Computed values

Calculations on a Ga atom (bonded to 5 O; 3.53 Å from the defect) at an O vacancy holding one H (charge -1; as H on metal; the missing O was bonded to 1 Ga and 3 Zn; nearest metals Zn at 2.0 Å, Ga at 2.0 Å, In at 2.1 Å, Zn at 2.8 Å and Ga at 2.9 Å) in amorphous InGaZnO4 (cooled at 3 K/ps) with r2SCAN (remark: not checked against measurements; a learned potential made the glass; metals trap two of the electrons, and in HSE06 such forms are almost never as stable as charge +1; without the cell's charged background, about 0.2 eV higher per unit of positive charge; with the core hole its sign may differ) yield an initial-state Ga 1s binding-energy shift (relative to its element's mean in the defect-free film) of 0.19 eV and an initial-state Ga 1s binding-energy shift (relative to the same atom without the defect) of -0.13 eV.
Calculations on the ligand transfer F* + Hacac → acac* + HF, which hands acac to a top Zr atom (originally bonded to 6 F) on β-ZrF4(100) surface (simulation cell with a 1.54 nm² cross-section parallel to the surface) with RPBE//r²SCAN+rVV10 (remark: not checked against measurements) yield an adsorption energy before reaction (negative if bound) of -0.25 eV, a reaction energy (from the separated reactants to the separated products) of 0.08 eV, a reaction energy (from the separated reactants to the adsorbed products, before desorption) of 0.24 eV, a desorption energy of the gaseous product of -0.15 eV and a reaction energy (from the separated reactants to the separated products, in the surface's lowest form found) of 0.03 eV.
Calculations on the isolated neutral He–Rb diatomic system (lowest-energy electronic solution found) with scalar-relativistic r²SCAN yield a highest occupied orbital energy (0.07 Å apart) of -3.75 eV, a highest occupied orbital energy (0.1 Å apart) of -3.70 eV, a highest occupied orbital energy (0.125 Å apart) of -3.63 eV, a highest occupied orbital energy (0.15 Å apart) of -3.53 eV, a highest occupied orbital energy (0.2 Å apart) of -3.53 eV and a highest occupied orbital energy (0.25 Å apart) of -3.60 eV.
Calculations on a C atom (bonded to H, 2 C and Mo; one of 5 alike) of intact adsorbed Mo(C6H6)2 on clean Ru(0001) surface (surface concentration Γ = 0.99 nm⁻²) with r²SCAN ΔSCF on r²SCAN+rVV10 geometries (remark: not checked against measurements; partly dissociated, with a bond stretched by over 18%; at best metastable, as a reacted form is lower) yield a core-level C 1s binding-energy shift (relative to C bonded to H, 2 C and Mo in gaseous Mo(C6H6)2, after adding the adsorbate-free surface's work function) of -0.29 eV, an initial-state part of the C 1s shift (relative to C bonded to H, 2 C and Mo in gaseous Mo(C6H6)2, after adding the adsorbate-free surface's work function) of 1.80 eV and a final-state (screening) part of the C 1s shift (relative to C bonded to H, 2 C and Mo in gaseous Mo(C6H6)2, after adding the adsorbate-free surface's work function) of -2.09 eV.
Calculations on the Va(Si)–N(C) complex in 4H-carborundum (space group P6_3mc, no. 186) (4H polytype, charge -3, Cs symmetry, atom: the defect's N, with 3 Si as neighbours) with HSE06 at r²SCAN's lattice yield a single-atom (Einstein) wavenumber (stiffest axis, with all other atoms held) of 782 cm-1.
With harmonic transition-state theory on optB88-vdW//rev-vdW-DF2, we obtain for the reaction CH2CHCHC* → CHCHCHC* + H* on Si-terminated tetragonal WSi2(112) (remark: the same calculation in rev-vdW-DF2 missed its lab check on barriers; the surface itself rearranges) a log10 of the forward rate constant in s⁻¹ (200 °C) of -1.0, a log10 of the forward rate constant in s⁻¹ (300 °C) of 1.4 and a log10 of the forward rate constant in s⁻¹ (400 °C) of 3.2.
Calculations on the formation of SiCl3 and H2O from SiHCl3 and OH via gas-phase abstraction with ωB97M-V//ωB97X-D3(BJ) yield a reaction enthalpy at 298 K of -101.4 kJ/mol, a Gibbs energy of reaction at 100 °C and 1 bar of -105.4 kJ/mol, a Gibbs energy of reaction at 200 °C and 1 bar of -106.3 kJ/mol, a Gibbs energy of reaction at 300 °C and 1 bar of -107.2 kJ/mol and a Gibbs energy of reaction at 400 °C and 1 bar of -107.9 kJ/mol.
With r²SCAN+rVV10, we obtain for adsorbed Al cluster of size n = 5 on Mo(110) (lowest-energy isomer identified, without surface reaction) (remark: this method missed its lab check) a binding energy per atom against isolated adatoms (positive if bound) of 0.32 eV, an energy to detach one atom as an isolated adatom of 0.34 eV, an energy per atom relative to the bulk metal of -0.79 eV, a binding energy per atom against free atoms (positive if bound) of 4.53 eV and an energy to split into adsorbed clusters of 3 and 2 atoms of 0.52 eV.
With PBEsol on r²SCAN+rVV10 geometries, we obtain for rutile TiO2 with 6 Ti replaced by Hf in a supercell of 8 formula units (space group Cm, single quasi-random configuration, relaxed stress-free cell, referred to ideal rutile axes with a ≤ b) (remark: this method missed its lab check) an optical permittivity along a of 5.07, an optical permittivity along b of 5.07 and an optical permittivity along c of 5.79.
With r2SCAN, we obtain for a Zn atom (bonded to 3 O; 3.17 Å from the defect) at an O vacancy holding one H (charge +1; as H on metal; the missing O was bonded to 2 Ga and 1 Zn; nearest metals Ga at 1.8 Å, Zn at 2.3 Å, Ga at 2.3 Å, Zn at 3.1 Å and Ga at 3.1 Å) in amorphous InGaZnO_x (In/Ga/Zn molar ratio 1/3/6) (remark: such values missed their lab check; a learned potential made the glass) a quadrupole coupling C_Q of ⁶⁷Zn of 54.0 MHz and a field-gradient asymmetry η of 0.59.
Calculations on dissociation of adsorbed C2H4 into 2 adsorbed CH2 on the Al/Sc-terminated Al3Sc(111) surface with r²SCAN+rVV10//rev-vdW-DF2 (remark: the same calculation in rev-vdW-DF2 missed its lab check) yield an activation barrier from the adsorbed reactant of 1.42 eV and an energy of the transition state relative to the gas-phase reactant of 0.27 eV.
Calculations on a Va(In) center in cubic diindium trioxide (charge -2, spin 1/2, on the In site with 6 O at a mean 2.19 Å, about C1 symmetry, nucleus: In with 6 O at 2.07 to 2.28 Å, 2.28 Å from the atom with the most spin) with PBEsol on HSE06 geometries (remark: this charge is never the stable one) yield a quadrupole coupling eQVzz/h of ¹¹⁵In of -108 MHz and a net spin on the atom (in its Voronoi cell) of -0.005 electrons.
Calculations on tetrakis(dimethylamido)hafnium adsorbed on a full inhibitor layer of 1-octanethiol (bound by OctSH → C8H17S* + ½ H2; 6.1 per nm²) on clean Cu(111) surface (cell footprint 1.48 nm²) with rev-vdW-DF2//r²SCAN+rVV10 (remark: not checked against measurements) yield a molecular adsorption energy (negative if bound) of -0.45 eV.
Calculations on the isolated neutral Pd–I diatomic system (lowest electronic state found, unrestricted calculation) with scalar-relativistic r²SCAN yield a net number of unpaired spins (1.4 Å apart) of 1, a net number of unpaired spins (1.5 Å apart) of 1, a net number of unpaired spins (1.6 Å apart) of 1, a net number of unpaired spins (1.8 Å apart) of 1, a net number of unpaired spins (2 Å apart) of 1 and a net number of unpaired spins (2.2 Å apart) of 1.
Calculations on an isolated pair of neutral Mn and Hf atoms (lowest electronic state found, head-on collision, by centre-of-mass energy) with scalar-relativistic CCSD(T) (remark: not checked against measurements; lacks spin-orbit coupling, which matters here) yield a distance of closest approach (at 100 eV) of 1.033 Å.
Calculations on the vapor-phase ligand metathesis of HfCl4 with SiH2Cl2 giving HfHCl3 and SiHCl3 with ωB97X-D3(BJ) yield a reaction entropy at 298 K and 1 bar of 8.8 J/(mol K) and a zero-point contribution to the reaction enthalpy of -3.5 kJ/mol.
With r²SCAN+rVV10, we obtain for an unsupported 4-cation-layer (101) slab cleaved from ferroelectric o-Hf0.5Zr0.5O2 (Pca21) (polar axis: c, ordering: alternate Hf and Zr planes, adsorbates: none) (remark: this method missed its lab check) a change from the bulk in the spacing between cation layers 1 and 2 (counted from the polarization's positive face) of -27.2 %, a change from the bulk in the spacing between cation layers 2 and 3 (counted from the polarization's positive face) of 17.1 % and a change from the bulk in the spacing between cation layers 3 and 4 (counted from the polarization's positive face) of -16.1 %.
With r2SCAN, we obtain for an O vacancy near the interface of amorphous Al2O3 on cubic bixbyite In2O3(001) (2.4 Å into the bixbyite In2O3 from interface 1, total charge 0, reaction: the O vacancy + H2 → 2 H on its cations) (remark: one path at one site in one model; not checked against measurements) an energy of the initial state relative to the neutral site alone and H2 in the gas of 1.45 eV and an energy of the transition state relative to the neutral site alone and H2 in the gas of 1.85 eV.
Calculations on the As(N)–As(N) complex in hexagonal gallium mononitride (ground-state structure at each charge state q) with HSE06 (remark: not checked against measurements) yield a lowest principal value of the elastic dipole (positive if it expands the crystal) (charge +1, Fermi level at the valence band top) of 32.5 eV, a middle principal value of the elastic dipole (positive if it expands the crystal) (charge +1, Fermi level at the valence band top) of 45.7 eV and a highest principal value of the elastic dipole (positive if it expands the crystal) (charge +1, Fermi level at the valence band top) of 46.3 eV.
With B3LYP-D4/C-PCM, we obtain for the oxidation of the Si-Si bond in the silicon cluster model SiH2(SiH3)-SiH3 by Br2 in aqueous solution (3 additional explicit water molecules, 1 M etchant, single-step oxidation) (remark: this method missed its lab check; a lower path may exist) a Gibbs energy rise at 25 °C (between the two points that set ωB97M-V's barrier) of 68.9 kJ/mol.
Calculations on the gas-phase dissociative ionization e⁻ + WOF4(NHMe2) → WF4(NHMe2) + O⁺ + 2 e⁻ with ωB97M-V//ωB97X-D3(BJ) (remark: not checked against measurements) yield a thermochemical threshold energy at 0 K of 20.79 eV.
Calculations on an O atom (bonded to 1 In, 1 Ga and 2 Zn at 1.97 to 2.25 Å) in amorphous InGaZnO_x (In/Ga/Zn molar ratio 2/1/1) (non-defective cell, melt-quench realization 7) with LAK on r²SCAN geometries (remark: such values missed their lab check; a learned potential made the glass; the sign means little, as η is near 1) yield a quadrupole coupling C_Q of ¹⁷O of -2.20 MHz.
Calculations on the ligand transfer F* + Hhfac → hfac* + HF, which hands hfac to a top Y atom (originally bonded to 8 F) on YF3(010) slab (simulation cell with a 1.66 nm² cross-section parallel to the surface) with r²SCAN+rVV10 (remark: the product has a lower form) yield a zero-point correction to the reaction energy (from the separated reactants to the separated products) of -0.09 eV.
Calculations on the reaction B-N + H2 → B-H + H-N of one molecule with one B-N bond in a-SiBCN (8 at.% H, Si28B24N54C8H10 supercell) (for cleavage of one 1.46 Å bond selected for a low saddle-point energy, between the attacked B (bonded to 1 N, 2 C) and the leaving N (bonded to 1 B, 2 Si, at 98° and 130° to the bond)) with r²SCAN+rVV10 (remark: the glass is a bond-switching model; this glass's gap and easiest reactions may be those of defects) yield a zero-point correction to the energy of the molecule beside the bond before it reacts (relative to the free gas and the empty glass) of 0.04 eV.